Calculated properties

When L12 InPt3 is calculated with DFT-r2SCAN, the V_zz at the In nucleus is 0.00 ×10²¹ V/m².